First-principles data

Within r²SCAN+rVV10, CuZnMnSnSe4 [I-4] is found to have an average electron effective mass of 1.20 m₀.
Cu₃CdCl₈ [No. 12] was studied in r²SCAN+rVV10, where its average electron effective mass equals 3.30 m₀.
Within r²SCAN+rVV10, Cs₂NaBAs₂ [No. 12] is found to have an average electron effective mass of 0.59 m₀.
PuZnPO [No. 166] was studied in DFT (r2SCAN), where its average electron effective mass equals 1.30 m₀.
Within r²SCAN+rVV10, CdHF [No. 69] is found to have an average electron effective mass of 0.19 m₀.
Within r²SCAN+U, TlCeCu₂F₈ [No. 97] is found to have an average electron effective mass of 6.80 m₀.
Ba₄Ir₃O₁₀ [No. 14] was studied in hybrid DFT (HSE06), where its average electron effective mass equals 3.60 m₀.
Within r²SCAN+rVV10, Cs2TaNiS4 [Fddd] is found to have an average electron effective mass of 34.00 m₀.
NaCdVO₄ [No. 63] was studied in DFT (r2SCAN), where its average electron effective mass equals 3.70 m₀.
Na₃Rh₂VS₆ [No. 12] was studied in DFT (r2SCAN), where its average electron effective mass equals 3.30 m₀.
C12H10CdN2O4 [I4122] was studied in r²SCAN+rVV10, where its average electron effective mass equals 2.20 m₀.
Within r²SCAN+rVV10, C₁₄H₃₀N₂O₁₄ [No. 2] is found to have an average electron effective mass of 8.60 m₀.